| compound | symmetry | case | functional | remark | result | lab value |
|---|---|---|---|---|---|---|
| Mg3Sb2 | P-3m1, #164 | neutral F_i center, 30-atom supercell | PBEsol | - | displacement d_max of the most displaced host atom 0.548 Å | - |
| CsI | - | thin film exposing the (110) face, ca. 10 Å thick, outermost cesium exchanged for thallium | LDA | - | ionization potential (IP) 5.69 eV | - |
| ScInN2 | P2/m, #10 | Se_N center (site 4 of 4), dopant: Se, 8.33% | r2SCAN | - | cell length a 5.730 Å; cell length b 3.310 Å; lattice parameter c 8.131 Å; average distance from the dopant site to its 6 nearest neighbors 2.546 Å; change in cell volume per atom 6.308 % | - |
| CdI2-type MgBr2 | - | 2D form, layer number N = 1 | r2SCAN+D3(BJ) | - | ionization potential (IP) 7.72 eV | - |
| LaAgHf2O6 | Pmn21, #31 | - | HSEsol | - | calculated maximum gap around the Fermi energy 4.227 eV; calculated occupied-unoccupied gap 4.227 eV | - |
| GaAlAsSb | P3m1, #156 | - | MACE-MPA-0 (machine-learned potential) | - | elastic constant C44 24.59 GPa | - |
| InGaP2 | Pmn21 | (100) surface, 6.0 Å film | HSE06@PBE | - | calculated Eg^dir 1.174 eV | bulk Ga0.5In0.5P (alloy, F-43m): band gap 1.9 eV (298 K, direct, random alloy (disordered Ga/In)) |
| TlYS2(11-20) surface | R-3m, #166 | 7.9 Å thick layer | r2SCAN | - | ionization potential (IP) 4.96 eV | - |
| ZrSeTe | R3m | sheet, 3 layers | PW91 | - | ionization potential (IP) 5.59 eV | - |
| CaZnMn4Se8 | F-43m, #216 | - | vdW-DF | not the ground state; doubtful: it includes the strain energy of another functional's geometry | ΔEf -0.63 eV/atom | - |
| TaVN2 | Cm, #8 | - | revPBE | doubtful | density of states N(E) averaged over approximately EF ± 0.4 eV 0.238 states/eV per atom | - |
| TaNbN2 | P-6m2, #187 | vanadium substituting for tantalum, site fraction 1/9 | PBEsol | - | density of states N(E) averaged over approximately EF ± 0.4 eV 0.207 states/eV per atom | - |
| Co3S4 | I41/amd, #141 | neutral Co_i center, 28-site supercell, μ_Co at the Co-rich limit | r2SCAN | doubtful: it includes the strain energy of another functional's geometry | ΔEf 1.06 eV | - |
| cotunnite SrF2(010) surface | - | 7.5 Å thick layer | PBE | - | EA 1.16 eV | - |
| Na3PSe4(100) surface | P-421c, #114 | 11.1 Å thick layer | PBE | - | calculated Eg^dir 1.499 eV | - |
| AlGa2As3 | P3m1, #156 | - | rev-vdW-DF2 | doubtful: it includes the strain energy of another functional's geometry | ΔEf -0.37 eV/atom | - |
| Si3SnGe2 | Cm, #8 | - | PET-OMat-S (machine-learned potential) | - | ΔEf 0.09 eV/atom | - |
| CdO | Fm-3m | (110) surface, 20.3 Å film | PBEsol | doubtful: it includes the strain energy of another functional's geometry | surface energy γ 1.35 J/m^2 | CdO (Fm-3m): mean surface energy 0.5 J/m² (rough surface enthalpy from heat of dissolution of powder, heat of solution calorimetry) |
| GaAs | I-4m2, #119 | neutral F_i center, +1% biaxial (001) strain, 32-atom supercell, As-rich conditions | LDA | doubtful: it includes the strain energy of another functional's geometry | ΔEf -1.45 eV | - |
| K2BrI | P4/mmm, #123 | - | PBE | - | cell length a 4.200 Å; lattice parameter c 8.396 Å | - |
| alpha-B | R-3m | neutral B interstitial, 48-atom cell, from the pure elements | r2SCAN | - | ΔEf 5.07 eV | - |
| BiSbTe3 | C2/m, #12 | 2D form, 2-layer | HSE06@PBE | - | calculated electronic band gap 0.71 eV | - |
| C40 NbSi2(0001) surface | P6222, #180 | 6.6 Å thick layer | PBEsol | - | workfunction 4.14 eV | NbSi2 (P6222): work function 4.2 eV |
| monoclinic GeAs | - | - | SevenNet-l3i5+D3(BJ) (machine-learned potential) | - | atomic volume 22.8 Å^3/atom | - |